## α-cristobalite SiO2(101) with a single-silanol density of 4.9 nm⁻², reaction O-SiH(NMe2)2* + glycol → O-SiH(NMe2)(OCH2CH2OH)* + HNMe2 (co-reactant's ligand exchange; following O-H* + SiH(NMe2)3 → O-SiH(NMe2)2* + HNMe2; the grafted Si is bonded to one O of the surface), simulation cell of area 1.63 nm²
rev-vdW-DF2//r2SCAN+rVV10 results
remark: r2SCAN+rVV10 missed its lab check on barriers
activation barrier (from the adsorbed state): 0.80 eV
transition-state energy (relative to the separated reactants): -0.21 eV
reverse barrier (from the adsorbed products): 1.08 eV